Simulation summary

Compound & System & Method & Nearest-neighbour Pt–Se distance, charge state -3 [Å] & Displacement of Pt from the lattice site in charge state -3 [Å] \\
\hline
antimonselite (Sb₂Se₃) & Pt at the Sb position (Pt_Sb), substitutional on Wyckoff letter c (multiplicity 4), selenium coordination number 6, mean neighbour distance 2.95 Å & r2SCAN+rVV10 & 2.44 & 1.80 \\